First-principles data

formula & symmetry & theory & remark & ΔE$_{mix}$ vs. P4mm PbTiO$_{3}$ and P4mm GeTiO$_{3}$ [meV atom⁻¹] \\
\hline
tetragonal PbGeTi$_{2}$O$_{6}$ & I4mm & MACE-MPA-0 (machine-learned potential) & doubtful: the cell and its end members may not have kept one structure & -32.05 \\